Simulation summary

tetragonal Rh2Zn [I4/mmm], (001)-oriented surface, 21.9 Å slab
functional: LDA+SOC
electronic density of states near the Fermi level (within about 0.2 eV): 1.483 states/eV per atom

hexagonal UPdSn [P6_3/mmc], (10-10)-oriented surface, 8.5 Å slab
functional: PBEsol
WF: 4.70 eV